Computed values

Compound & Case & Theory & Remark & Q_Bader of Zr (ground state) [e] & Bader charge on core-ionised Zr, counting the hole's positive charge [e] & Range of initial-state Zr 3d5/2 core-level shifts among like atoms (max − min) [eV] \\
\hline
OH-terminated m-ZrO2(-111) (4.5 bridging OH nm⁻²) & surface Zr atom (bonded to 6 O, and to N of the adsorbate; 1.5 Å below the adsorbate-free surface's top heavy atom; one of 2 alike) beside the adsorbed product of the step O-H* + Zr(NMe2)4 → O-Zr(NMe2)3* + HNMe2, surface coverage 0.75 nm⁻² & r²SCAN on r²SCAN+rVV10 geometries & the product may have lower forms & 2.65 & 2.68 & 0.24 \\